First-principles data

Calculations on a C atom (in C2H6Ga; bonded to 3 H and Ga; one of 2 alike) of reacted GaMe3 (split into C2H6Ga (on Si) and CH3 (on Si)) on H/Si(100)-(2×1) (1 ML, one H per dimer atom) (coverage 0.85 per nm²) with HSE06 ΔSCF on r²SCAN+rVV10 geometries (remark: its lab check passed, but had no case like this; other products may be lower) yield a C 1s core-level binding energy (CLBE, from the surface's pre-adsorption vacuum level, aligned to one measured peak) of 288.59 eV.